Computed values

formula; symmetry; case; method; remark; result
In2PdPt2Zr3Mg(010); Amm2; film 19.6 angstroms in thickness; SevenNet-0 (machine-learned potential); -; E_surf 1.24 J m⁻²
LiBa2PtO6; Fm-3m; neutral Li vacancy, 40-atom cell, from the pure elements; WC; doubtful: it includes the strain energy of another functional's geometry; defect formation enthalpy ΔHf 4.81 eV
Mn7As3P; Amm2; -; DFT-PBEsol; -; formation enthalpy -0.25 eV atom⁻¹
Hf3Fe2In; P4/mmm; -; r2SCAN+rVV10; -; average volume per atom 17.3 A^3/atom
Cu2Rh; P-3m1; iron at the rhodium position, on 1 of 9 sublattice sites; HSEsol; doubtful; "spin polarisation in the vicinity of the Fermi level -4.69 %; total spin moment ms of the cell 3.179 μ_B"
Pt2SnBi; P-6m2; (11-20) surface, 6.4 Å film; r2SCAN+SOC; -; DOS near EF (about ±0.2 eV) 0.497 states/eV per atom
V2ZnN; R-3m; (11-20) surface, 7.1 Å film; SG4; -; DOS near EF (about ±0.2 eV) 0.702 states/eV per atom
Ti4Fe2As3; Amm2; (010) surface, 16.6 Å film; DFT (r2SCAN); doubtful; theoretical band gap Eg 0.00 eV